With SOGGA, we obtain for Ga4AlAsBi4 in R3m a density of states within about 0.2 eV of the Fermi level of 0.096 states/eV per atom. With DFT-HSE06, we obtain for MgSn4Se5 in R-3m a density of states within about 0.2 eV of the Fermi level of 0.016 states/eV per atom. With DFT-PBEsol, we obtain for AgCu8 in I4/mmm (+1.6% biaxial strain in the (001) plane) (remark: doubtful: the k-mesh, or the interpolation on it, may be too coarse) a density of states within about 0.2 eV of the Fermi level of 0.300 states/eV per atom. Calculations on HfZr2CN2 in Immm with DFT-PBEsol yield a density of states within about 0.2 eV of the Fermi level of 0.269 states/eV per atom, a shear modulus (Hill average) of 176.5 GPa, a Young's modulus (Hill average) of 432.3 GPa, a Drude plasma energy (mean over directions) of 6.992 eV, a resistivity times mean free path, ρλ (mean over directions) of 9.294 10⁻¹⁶ Ω m² and a Poisson's ratio (Hill average) of 0.224. Calculations on MgAgCu2 in I4/mmm with DFT-r2SCAN yield a density of states within about 0.2 eV of the Fermi level of 0.283 states/eV per atom, a mean Fermi velocity of 12.04 10⁵ m/s, a Drude plasma energy (mean over directions) of 8.662 eV, a Drude plasma energy (in the basal plane) of 8.594 eV, a Drude plasma energy (along c) of 8.795 eV and a resistivity times mean free path, ρλ (mean over directions) of 7.951 10⁻¹⁶ Ω m². Calculations on FeGaSi in F-43m with LDA (VWN) yield a density of states within about 0.2 eV of the Fermi level of 0.775 states/eV per atom and a mean Fermi velocity of 4.446 10⁵ m/s. With DFT-HSE06, we obtain for CaRh2GaGe in I4mm a density of states within about 0.2 eV of the Fermi level of 0.319 states/eV per atom. With DFT (LDA), we obtain for InAlS2 in C2/m a density of states within about 0.2 eV of the Fermi level of 0.072 states/eV per atom. With HISS, we obtain for HfCrN in P4/nmm a density of states within about 0.2 eV of the Fermi level of 0.293 states/eV per atom. With DFT-r2SCAN, we obtain for TaPt in R-3m a density of states within about 0.2 eV of the Fermi level of 0.718 states/eV per atom, a mean Fermi velocity of 5.810 10⁵ m/s, a Drude plasma energy (mean over directions) of 6.926 eV, a Drude plasma energy (in the basal plane) of 7.736 eV, a Drude plasma energy (along c) of 4.920 eV and a resistivity times mean free path, ρλ (mean over directions) of 7.453 10⁻¹⁶ Ω m². Calculations on TaRuN2 in Pmma with HSE12+SOC yield a density of states within about 0.2 eV of the Fermi level of 0.203 states/eV per atom. Calculations on ScTaB4 in P6/mmm (lattice parameters set to ScVB4 values) with LDA (VWN) yield a density of states within about 0.2 eV of the Fermi level of 0.143 states/eV per atom.